First-principles data

optB86b-vdW run on Hg3InGa2Te3I3 in #157 finished: formation energy = -0.39 eV atom⁻¹
r²SCAN run on V2CS2 in #164 (remark: doubtful: it includes the strain energy of another functional's geometry) finished: formation energy = -0.89 eV atom⁻¹
GGA-PBEsol run on La4BiSbAsTe in P-1 finished: formation energy = -1.39 eV atom⁻¹
SevenNet-l3i5+D3(BJ) (machine-learned potential) run on MgZnNa4Si2Se8 in #38 finished: formation energy = -0.81 eV atom⁻¹
r²SCAN+D3(BJ)-ATM run on Ag2SiAs2 in #122 (remark: doubtful: it includes the strain energy of another functional's geometry) finished: formation energy = -0.01 eV atom⁻¹
SCAN run on Fe2Al3Si in #227 (remark: doubtful: it includes the strain energy of another functional's geometry) finished: formation energy = -0.34 eV atom⁻¹
GGA-PBEsol run on NaHf3O6 in #8 finished: formation energy = -3.17 eV atom⁻¹
HSE run on InGa5As3Sb3 in #8 finished: formation energy = -0.32 eV atom⁻¹
GGA-PBEsol run on Pb4CdSTe4 in R-3m finished: formation energy = -0.38 eV atom⁻¹
rVV10 run on Pt3S3TeSe2 in #8 finished: formation energy = -0.38 eV atom⁻¹
PET-OMat-S (machine-learned potential) run on Ir10CoAu in #12 finished: formation energy = 0.14 eV atom⁻¹
SevenNet-0 (machine-learned potential) run on Ti2MoGe2 in #127 finished: formation energy = -0.66 eV atom⁻¹